First-principles data

Crystal; Symmetry; Theory; Result
strontium scandium platinum silicide Sr2ScPt4Si3; P-4m2, No. 115; r2SCAN; "Fermi-level DOS projected onto Sr 4d orbitals (per eV per Sr atom) 0.34; Fermi-level DOS projected onto Sc 3d orbitals (per eV per Sc atom) 0.51; Fermi-level DOS projected onto Pt 5d orbitals (per eV per Pt atom) 0.24; Fermi-level DOS projected onto Si 3p orbitals (per eV per Si atom) 0.39"
BaCaPd2 intermetallic; Amm2, No. 38; r2SCAN; "Fermi-level DOS projected onto Ba 5d orbitals (per eV per Ba atom) 0.21; Fermi-level DOS projected onto Ca 3d orbitals (per eV per Ca atom) 0.10; Fermi-level DOS projected onto Pd 4d orbitals (per eV per Pd atom) 0.065"